compound & space group & case & theory & remark & result \\
\hline
Sc2SbTe(10-14) slab & R-3m & - & r²SCAN+rVV10 & - & surface energy 0.65 J/m² \\
BaPr3Cu4 & P3m1 & - & r²SCAN+rVV10 & 4f moments left out; the magnetic order is undecided & net magnetization 0.05 μB per atom \\
TlHg3Cd3SnAs3Se12 & R3 & - & r²SCAN+rVV10 & - & average volume per atom 29.0 Å3/atom \\
Sr2HgGe & Fm-3m & - & HSE & - & calculated minimum direct band gap 0.42 eV \\
AlRhO3 & R-3 & - & DD-RSH-CAM with spin-orbit coupling & - & calculated E_g 4.63 eV \\
ordered Cd0.25Zn0.75S & P-43m & - & r²SCAN, of the electrons alone, at long wavelengths & - & refractive index anisotropy (Δn) 0.000; refractive index (RI) 2.337 \\
TlNdTe2 & R-3m & - & r²SCAN+rVV10 & - & B_0 34 GPa \\
Lu2CdS4 & Fd-3m & - & r²SCAN+rVV10 & - & formation energy from the elements -1.92 eV per atom \\
orthorhombic perovskite TlCaCl3 & Pnma & - & HSE & - & calculated minimum direct band gap 4.64 eV \\
Hg2TeI2 & P2_13 & - & r²SCAN+rVV10 & - & formation energy from the elements -0.25 eV per atom \\
TlGeTe2 & P2_1/c & - & r²SCAN+rVV10 & - & mass density 6.24 g/cm^3; decomposition energy (negative if stable) 25 meV atom⁻¹; atomisation energy per atom 3.03 eV per atom \\
niningerite (magnesium sulfide) & - & temperature: 300, grain: 20 & Boltzmann equation in PET-MAD, on a structure that the potential relaxed and DFT didn't & - & average lattice thermal conductivity at 300 K for a grain size of 20 nm (BTE, machine-learning potential) 7.92 W/(m·K) \\